{"formula": "Co5Mn3Ni2(110) surface", "sg": "P4/mmm, tetragonal", "case": "3.4-Å-thick slab", "xc": "PBEsol+SOC", "remark": "not the ground state", "N(E) within ~0.2 eV of E_F [states/eV per atom]": 1.168, "maximum spin magnetic moment on a single atom [μB]": 3.674, "max. abs. orbital moment on a single atom [μB]": 0.084}
{"formula": "CoNi2V3", "sg": "P4/mmm, tetragonal", "xc": "HSE06", "N(E) within ~0.2 eV of E_F [states/eV per atom]": 0.585}
{"formula": "CaAgCuSi2", "sg": "I-4m2", "case": "(100) surface, 4.1 Å film", "xc": "r²SCAN", "N(E) within ~0.2 eV of E_F [states/eV per atom]": 0.583}
{"formula": "CoSe", "sg": "R-3m, rhombohedral", "xc": "HSE06", "N(E) within ~0.2 eV of E_F [states/eV per atom]": 0.603, "avg. Fermi velocity v_F [10⁵ m/s]": 4.774}